DFT results

Crystal & Space group & System & Theory & Remark & Result & measured \\
\hline
MoTe₂ & - & sheet, in-plane ε_xx = ε_yy = -0.5% & DFT (PBE) & - & electron affinity 3.72 eV & - \\
orthorhombic TiCoRuSi₆ & Imm2, no. 44 & - & r2SCAN meta-GGA & doubtful: it includes the strain energy of another functional's geometry & ΔE_f -0.38 eV atom⁻¹ & - \\
monoclinic TiCaCl₅ & C2/c, no. 15 & - & PET-OMat-S (machine-learned potential) & without LO-TO splitting & maximum zone-center phonon frequency (no LO-TO splitting) 327 cm^-1 & - \\
rhombohedral HfTi₃CP₃ & R3m, no. 160 & - & revPBE & - & mean atomic volume 14.9 Å^3/atom & - \\
monoclinic Ge₄Sn & C2/m, no. 12 & - & PET-OMAD-S (machine-learned potential) & - & ΔE_f 0.03 eV atom⁻¹ & - \\
orthorhombic Y₂Se₂HI & Pmm2, no. 25 & - & HSE06@PBE & - & calculated direct band gap 1.255 eV & - \\
monoclinic NbInS₂Se₂ & Pm, no. 6 & under uniaxial strain of +1.5% in the [001] direction, other dimensions fixed & rev-vdW-DF2 & - & elastic strain energy 0.841 meV atom⁻¹; uniaxial stress (+ tensile, − compressive) 0.818 GPa & - \\
trigonal Sn₄Si₃C & P3m1, no. 156 & - & optB88-vdW & - & mean atomic volume 26.0 Å^3/atom & - \\
Zr3WO8 & P1 & - & CHGNet 0.3.0 (machine-learned potential) & - & VRH shear modulus G 45.54 GPa; polycrystalline Young's modulus (Hill) 125.1 GPa; VRH Poisson's ratio 0.373; polycrystalline longitudinal sound velocity 5.845 km/s; transverse sound velocity v_t of the polycrystalline aggregate 2.626 km/s; Debye temperature from elastic constants 382.4 K & - \\
zinc-blende ZnS & F4̄3m, no. 216 & - & GW (G0W0 from PBE) & - & calculated direct band gap 3.333 eV & band gap = 3.6 eV (sphalerite) \\
AgAuPb4 & I422 & - & MACE-MPA-0 (machine-learned potential) & without LO-TO splitting & maximum zone-center phonon frequency (no LO-TO splitting) 116 cm^-1 & - \\
CsCl-type AlCo & - & (001) biaxial strain, ε = +2% & DFT (PBE) & - & calculated electronic band gap 0.00 eV & unstrained AlCo (Pm-3m): band gap = 0 eV (metallic, no gap) \\